{"formula": "TiO2 (rutile phase, 8-f.u. supercell, 1 Ti replaced with Si)", "case": "Cm phase, epitaxially strained in the (110) plane to match IrO2, ideal rutile parent axes ordered a ≤ b", "xc": "r2SCAN+rVV10", "remark": "this method missed its lab check; for one orientation of the dopants; the cell is polar, so this may be a frozen ferroelectric's response; r2SCAN+rVV10 missed a lab check of how strain shifts anatase's soft mode; undoped rutile TiO2 comes out much too soft", "soft TO mode frequency for E ∥ a [cm⁻¹]": 136, "soft phonon frequency for polarization along b [cm⁻¹]": 136, "c-axis soft-mode frequency [cm⁻¹]": 214, "soft-mode fraction of the ionic dielectric tensor component ε_ion,aa": 0.15, "soft-mode fraction of the ionic dielectric constant along b": 0.15, "ratio of the soft-mode dielectric strength to the ionic permittivity along c": 0.10}
{"formula": "LaAlO3 perovskite", "case": "(001) film at +3% biaxial strain, space group Imma, pseudocubic axes a ≤ b", "xc": "PBEsol", "remark": "the same calculation in r2SCAN+rVV10 missed its lab check; r2SCAN+rVV10 missed a lab check of how strain shifts anatase's soft mode", "soft TO mode frequency for E ∥ a [cm⁻¹]": 132, "soft phonon frequency for polarization along b [cm⁻¹]": 132, "c-axis soft-mode frequency [cm⁻¹]": 166, "soft-mode fraction of the ionic dielectric tensor component ε_ion,aa": 0.52, "soft-mode fraction of the ionic dielectric constant along b": 0.52, "ratio of the soft-mode dielectric strength to the ionic permittivity along c": 0.80}
{"formula": "BaSnO3 perovskite", "case": "pseudomorphic (111) layer, equibiaxial strain +2%, crystal symmetry R-3m, pseudocubic axis convention a ≤ b ≤ c", "xc": "r2SCAN+rVV10", "remark": "this method missed its lab check; functionals give different space groups; r2SCAN+rVV10 missed a lab check of how strain shifts anatase's soft mode", "soft TO mode frequency for E ∥ a [cm⁻¹]": 117, "soft phonon frequency for polarization along b [cm⁻¹]": 117, "c-axis soft-mode frequency [cm⁻¹]": 118, "soft-mode fraction of the ionic dielectric tensor component ε_ion,aa": 0.23, "soft-mode fraction of the ionic dielectric constant along b": 0.23, "ratio of the soft-mode dielectric strength to the ionic permittivity along c": 0.30}
{"formula": "rutile TiO2 with 1 Be for Ti and 2 F for O in 16 formula units", "case": "lowest arrangement found, stress-free, space group P1, the ideal rutile cell's axes a ≤ b", "xc": "r2SCAN+rVV10", "remark": "this method missed its lab check; the rutile cell is partly reconstructed; the rutile cell can't hold a distortion that may lower it; undoped rutile TiO2 comes out much too soft", "soft TO mode frequency for E ∥ a [cm⁻¹]": 78, "soft phonon frequency for polarization along b [cm⁻¹]": 91, "c-axis soft-mode frequency [cm⁻¹]": 90, "soft-mode fraction of the ionic dielectric tensor component ε_ion,aa": 0.26, "soft-mode fraction of the ionic dielectric constant along b": 0.22, "ratio of the soft-mode dielectric strength to the ionic permittivity along c": 0.12}
{"formula": "Gd/F co-substituted rutile TiO2 (1 Ti-site Gd and 1 O-site F per 8 f.u.)", "case": "lowest-energy configuration found, relaxed to zero stress, space group P1, parent rutile axes with a ≤ b", "xc": "r2SCAN+rVV10", "remark": "this method missed its lab check; the cell is polar, so this may be a frozen ferroelectric's response; undoped rutile TiO2 comes out much too soft", "soft TO mode frequency for E ∥ a [cm⁻¹]": 33, "soft phonon frequency for polarization along b [cm⁻¹]": 33, "c-axis soft-mode frequency [cm⁻¹]": 97, "soft-mode fraction of the ionic dielectric tensor component ε_ion,aa": 0.11, "soft-mode fraction of the ionic dielectric constant along b": 0.20, "ratio of the soft-mode dielectric strength to the ionic permittivity along c": 0.11}
{"formula": "SrTiO3 (perovskite, 4 f.u. cell, 1 Hf in place of Ti)", "case": "pseudomorphic (001) layer, equibiaxial strain -2%, crystal symmetry P4, pseudocubic axis convention a ≤ b", "xc": "PBEsol", "remark": "the same calculation in r2SCAN+rVV10 missed its lab check; for one orientation of the dopants; the cell is polar, so this may be a frozen ferroelectric's response; r2SCAN+rVV10 missed a lab check of how strain shifts anatase's soft mode; omits the quantum motion that keeps real SrTiO3 non-polar", "soft TO mode frequency for E ∥ a [cm⁻¹]": 96, "soft phonon frequency for polarization along b [cm⁻¹]": 96, "c-axis soft-mode frequency [cm⁻¹]": 168, "soft-mode fraction of the ionic dielectric tensor component ε_ion,aa": 0.16, "soft-mode fraction of the ionic dielectric constant along b": 0.16, "ratio of the soft-mode dielectric strength to the ionic permittivity along c": 0.38}
{"formula": "anatase TiO2 with 2 Zr for Ti in 8 formula units", "case": "one quasi-random cell, stress-free, space group P-1, the ideal anatase cell's axes a ≤ b", "xc": "LDA", "remark": "the same calculation in r2SCAN+rVV10 missed its lab check", "soft TO mode frequency for E ∥ a [cm⁻¹]": 117, "soft phonon frequency for polarization along b [cm⁻¹]": 235, "c-axis soft-mode frequency [cm⁻¹]": 311, "soft-mode fraction of the ionic dielectric tensor component ε_ion,aa": 0.62, "soft-mode fraction of the ionic dielectric constant along b": 0.60, "ratio of the soft-mode dielectric strength to the ionic permittivity along c": 0.44}
{"formula": "perovskite SrTiO3 with 4 Ba for Sr in 8 formula units", "case": "one quasi-random cell, (111) film at +2% biaxial strain, space group Cc, pseudocubic axes a ≤ b ≤ c", "xc": "r2SCAN+rVV10", "remark": "this method missed its lab check; for one orientation of the dopants; the cell is polar, so this may be a frozen ferroelectric's response; r2SCAN+rVV10 missed a lab check of how strain shifts anatase's soft mode; omits the quantum motion that keeps real SrTiO3 non-polar", "soft TO mode frequency for E ∥ a [cm⁻¹]": 150, "soft phonon frequency for polarization along b [cm⁻¹]": 139, "c-axis soft-mode frequency [cm⁻¹]": 139, "soft-mode fraction of the ionic dielectric tensor component ε_ion,aa": 0.16, "soft-mode fraction of the ionic dielectric constant along b": 0.21, "ratio of the soft-mode dielectric strength to the ionic permittivity along c": 0.21}
{"formula": "NdInO3 perovskite", "case": "orthorhombic Pnma, fully relaxed, pseudocubic setting with a ≤ b ≤ c", "xc": "PBEsol", "remark": "the same calculation in r2SCAN+rVV10 missed its lab check", "soft TO mode frequency for E ∥ a [cm⁻¹]": 106, "soft phonon frequency for polarization along b [cm⁻¹]": 143, "c-axis soft-mode frequency [cm⁻¹]": 143, "soft-mode fraction of the ionic dielectric tensor component ε_ion,aa": 0.33, "soft-mode fraction of the ionic dielectric constant along b": 0.19, "ratio of the soft-mode dielectric strength to the ionic permittivity along c": 0.19}
{"formula": "a (001) superlattice of rock-salt MgO and CaO", "case": "3 and 1 cation planes in turn, stress-free, space group P4/mmm, pseudocubic axes a ≤ b", "xc": "r2SCAN+rVV10", "remark": "this method missed its lab check", "soft TO mode frequency for E ∥ a [cm⁻¹]": 250, "soft phonon frequency for polarization along b [cm⁻¹]": 250, "c-axis soft-mode frequency [cm⁻¹]": 192, "soft-mode fraction of the ionic dielectric tensor component ε_ion,aa": 0.89, "soft-mode fraction of the ionic dielectric constant along b": 0.89, "ratio of the soft-mode dielectric strength to the ionic permittivity along c": 0.65}
{"formula": "perovskite-type SrTiO3 with 2 Gd and 1 vacancy, both on the Sr sublattice, per 8 formula units", "case": "lowest arrangement found, stress-free, space group Pmm2, pseudocubic axes a ≤ b ≤ c", "xc": "r2SCAN+rVV10", "remark": "this method missed its lab check; the cell is polar, so this may be a frozen ferroelectric's response; omits the quantum motion that keeps real SrTiO3 non-polar", "soft TO mode frequency for E ∥ a [cm⁻¹]": 98, "soft phonon frequency for polarization along b [cm⁻¹]": 98, "c-axis soft-mode frequency [cm⁻¹]": 143, "soft-mode fraction of the ionic dielectric tensor component ε_ion,aa": 0.23, "soft-mode fraction of the ionic dielectric constant along b": 0.23, "ratio of the soft-mode dielectric strength to the ionic permittivity along c": 0.17}
{"formula": "rutile TiO2 with 1 Sn for Ti in 8 formula units", "case": "(110) film at +2% biaxial strain, space group Cm, the ideal rutile cell's axes a ≤ b", "xc": "PBEsol", "remark": "the same calculation in r2SCAN+rVV10 missed its lab check; the cell is polar, so this may be a frozen ferroelectric's response; r2SCAN+rVV10 missed a lab check of how strain shifts anatase's soft mode; undoped rutile TiO2 comes out much too soft", "soft TO mode frequency for E ∥ a [cm⁻¹]": 60, "soft phonon frequency for polarization along b [cm⁻¹]": 60, "c-axis soft-mode frequency [cm⁻¹]": 60, "soft-mode fraction of the ionic dielectric tensor component ε_ion,aa": 0.31, "soft-mode fraction of the ionic dielectric constant along b": 0.31, "ratio of the soft-mode dielectric strength to the ionic permittivity along c": 0.16}
{"formula": "rutile cell of 8 TiO2 formula units with 1 Ti replaced with Ca and 1 O atom removed", "case": "lowest-energy configuration found, relaxed to zero stress, space group Cm, parent rutile axes with a ≤ b", "xc": "LDA", "remark": "the same calculation in r2SCAN+rVV10 missed its lab check; undoped rutile TiO2 comes out much too soft", "soft TO mode frequency for E ∥ a [cm⁻¹]": 257, "soft phonon frequency for polarization along b [cm⁻¹]": 257, "c-axis soft-mode frequency [cm⁻¹]": 247, "soft-mode fraction of the ionic dielectric tensor component ε_ion,aa": 0.15, "soft-mode fraction of the ionic dielectric constant along b": 0.15, "ratio of the soft-mode dielectric strength to the ionic permittivity along c": 0.16}
{"formula": "TiO2 (rutile)", "case": "(100) film strained 50% of the way to the lattice of WO2, space group Pnnm, the ideal rutile cell's axes", "xc": "LDA", "remark": "the same calculation in r2SCAN+rVV10 missed its lab check; r2SCAN+rVV10 missed a lab check of how strain shifts anatase's soft mode; undoped rutile TiO2 comes out much too soft", "soft TO mode frequency for E ∥ a [cm⁻¹]": 146, "soft phonon frequency for polarization along b [cm⁻¹]": 120, "c-axis soft-mode frequency [cm⁻¹]": 156, "soft-mode fraction of the ionic dielectric tensor component ε_ion,aa": 0.96, "soft-mode fraction of the ionic dielectric constant along b": 0.98, "ratio of the soft-mode dielectric strength to the ionic permittivity along c": 1}
{"formula": "rutile TiO2 supercell (8 formula units) with 1 La and 1 V substituting for Ti atoms", "case": "lowest-energy configuration found, relaxed to zero stress, space group P1, parent rutile axes with a ≤ b", "xc": "LDA", "remark": "the same calculation in r2SCAN+rVV10 missed its lab check; the rutile cell is partly reconstructed; the cell is polar, so this may be a frozen ferroelectric's response; undoped rutile TiO2 comes out much too soft", "soft TO mode frequency for E ∥ a [cm⁻¹]": 255, "soft phonon frequency for polarization along b [cm⁻¹]": 64, "c-axis soft-mode frequency [cm⁻¹]": 100, "soft-mode fraction of the ionic dielectric tensor component ε_ion,aa": 0.16, "soft-mode fraction of the ionic dielectric constant along b": 0.14, "ratio of the soft-mode dielectric strength to the ionic permittivity along c": 0.35}
{"formula": "perovskite superlattice with SrTiO3 and LaAlO3 layered parallel to the (110) plane", "case": "3/1 cation-plane stacking, stress-free, P21/m, pseudocubic a ≤ b", "xc": "LDA", "remark": "the same calculation in r2SCAN+rVV10 missed its lab check; omits the quantum motion that keeps real SrTiO3 non-polar", "soft TO mode frequency for E ∥ a [cm⁻¹]": 115, "soft phonon frequency for polarization along b [cm⁻¹]": 115, "c-axis soft-mode frequency [cm⁻¹]": 86, "soft-mode fraction of the ionic dielectric tensor component ε_ion,aa": 0.12, "soft-mode fraction of the ionic dielectric constant along b": 0.11, "ratio of the soft-mode dielectric strength to the ionic permittivity along c": 0.17}
{"formula": "perovskite LaLuO3", "case": "(001) film at -3% biaxial strain, space group P21/m, pseudocubic axes a ≤ b", "xc": "r2SCAN+rVV10", "remark": "this method missed its lab check; r2SCAN+rVV10 missed a lab check of how strain shifts anatase's soft mode", "soft TO mode frequency for E ∥ a [cm⁻¹]": 141, "soft phonon frequency for polarization along b [cm⁻¹]": 74, "c-axis soft-mode frequency [cm⁻¹]": 72, "soft-mode fraction of the ionic dielectric tensor component ε_ion,aa": 0.17, "soft-mode fraction of the ionic dielectric constant along b": 0.25, "ratio of the soft-mode dielectric strength to the ionic permittivity along c": 0.23}
{"formula": "CaHfO3 perovskite", "case": "(110) epilayer, +2% equibiaxial strain, Pnma, pseudocubic axes chosen so that a ≤ b", "xc": "LDA", "remark": "the same calculation in r2SCAN+rVV10 missed its lab check; r2SCAN+rVV10 missed a lab check of how strain shifts anatase's soft mode", "soft TO mode frequency for E ∥ a [cm⁻¹]": 169, "soft phonon frequency for polarization along b [cm⁻¹]": 169, "c-axis soft-mode frequency [cm⁻¹]": 82, "soft-mode fraction of the ionic dielectric tensor component ε_ion,aa": 0.15, "soft-mode fraction of the ionic dielectric constant along b": 0.15, "ratio of the soft-mode dielectric strength to the ionic permittivity along c": 0.45}
{"formula": "perovskite superlattice with SrTiO3 and BaZrO3 layered parallel to the (111) plane", "case": "3/1 periodicity in cation planes, stress-free cell, space group P1, pseudocubic frame with a ≤ b ≤ c", "xc": "LDA", "remark": "the same calculation in r2SCAN+rVV10 missed its lab check; functionals disagree on how polar it is; the cell is polar, so this may be a frozen ferroelectric's response; omits the quantum motion that keeps real SrTiO3 non-polar", "soft TO mode frequency for E ∥ a [cm⁻¹]": 75, "soft phonon frequency for polarization along b [cm⁻¹]": 75, "c-axis soft-mode frequency [cm⁻¹]": 92, "soft-mode fraction of the ionic dielectric tensor component ε_ion,aa": 0.73, "soft-mode fraction of the ionic dielectric constant along b": 0.12, "ratio of the soft-mode dielectric strength to the ionic permittivity along c": 0.45}
{"formula": "BaTiO3 perovskite (2 Ga_Ti + 1 O vacancy per 8 f.u.)", "case": "most favorable arrangement found, cell and ions relaxed, space group P4mm, referred to pseudo-cubic axes a ≤ b ≤ c", "xc": "r2SCAN+rVV10", "remark": "this method missed its lab check; the cell is polar, so this may be a frozen ferroelectric's response", "soft TO mode frequency for E ∥ a [cm⁻¹]": 45, "soft phonon frequency for polarization along b [cm⁻¹]": 45, "c-axis soft-mode frequency [cm⁻¹]": 163, "soft-mode fraction of the ionic dielectric tensor component ε_ion,aa": 0.96, "soft-mode fraction of the ionic dielectric constant along b": 0.96, "ratio of the soft-mode dielectric strength to the ionic permittivity along c": 0.27}
{"formula": "rutile cell of 8 TiO2 formula units with 2 Ti replaced with Ga and 1 O atom removed", "case": "lowest-energy configuration found, (110) film epitaxially strained to IrO2, space group P1, axes of the ideal rutile cell with a ≤ b", "xc": "PBEsol", "remark": "the same calculation in r2SCAN+rVV10 missed its lab check; for one orientation of the dopants; the cell is polar, so this may be a frozen ferroelectric's response; r2SCAN+rVV10 missed a lab check of how strain shifts anatase's soft mode; undoped rutile TiO2 comes out much too soft", "soft TO mode frequency for E ∥ a [cm⁻¹]": 70, "soft phonon frequency for polarization along b [cm⁻¹]": 70, "c-axis soft-mode frequency [cm⁻¹]": 70, "soft-mode fraction of the ionic dielectric tensor component ε_ion,aa": 0.23, "soft-mode fraction of the ionic dielectric constant along b": 0.12, "ratio of the soft-mode dielectric strength to the ionic permittivity along c": 0.13}
{"formula": "Ruddlesden-Popper phase Sr3Ti2O7 with 1 K-for-Sr and 1 Ta-for-Ti substitutions per 2 formula units", "case": "lowest arrangement found, stress-free, space group Amm2, the ideal Ruddlesden-Popper cell's axes a ≤ b", "xc": "PBEsol", "remark": "the same calculation in r2SCAN+rVV10 missed its lab check; the cell is polar, so this may be a frozen ferroelectric's response; its symmetry isn't settled", "soft TO mode frequency for E ∥ a [cm⁻¹]": 47, "soft phonon frequency for polarization along b [cm⁻¹]": 47, "c-axis soft-mode frequency [cm⁻¹]": 138, "soft-mode fraction of the ionic dielectric tensor component ε_ion,aa": 0.10, "soft-mode fraction of the ionic dielectric constant along b": 0.10, "ratio of the soft-mode dielectric strength to the ionic permittivity along c": 0.10}
{"formula": "SrTiO3 (perovskite, 8 f.u. cell, 2 Ba in place of Sr)", "case": "a single stress-free quasirandom cell with Cm symmetry, pseudocubic lattice constants a ≤ b ≤ c", "xc": "PBEsol", "remark": "the same calculation in r2SCAN+rVV10 missed its lab check; the cell is polar, so this may be a frozen ferroelectric's response; omits the quantum motion that keeps real SrTiO3 non-polar", "soft TO mode frequency for E ∥ a [cm⁻¹]": 70, "soft phonon frequency for polarization along b [cm⁻¹]": 87, "c-axis soft-mode frequency [cm⁻¹]": 87, "soft-mode fraction of the ionic dielectric tensor component ε_ion,aa": 0.90, "soft-mode fraction of the ionic dielectric constant along b": 0.11, "ratio of the soft-mode dielectric strength to the ionic permittivity along c": 0.11}
{"formula": "rutile TiO2 with 1 Sc for Ti and 1 Cl for O in 8 formula units", "case": "lowest arrangement found, stress-free, space group Cm, the ideal rutile cell's axes a ≤ b", "xc": "r2SCAN+rVV10", "remark": "this method missed its lab check; the cell is polar, so this may be a frozen ferroelectric's response; undoped rutile TiO2 comes out much too soft", "soft TO mode frequency for E ∥ a [cm⁻¹]": 50, "soft phonon frequency for polarization along b [cm⁻¹]": 50, "c-axis soft-mode frequency [cm⁻¹]": 138, "soft-mode fraction of the ionic dielectric tensor component ε_ion,aa": 0.45, "soft-mode fraction of the ionic dielectric constant along b": 0.36, "ratio of the soft-mode dielectric strength to the ionic permittivity along c": 0.21}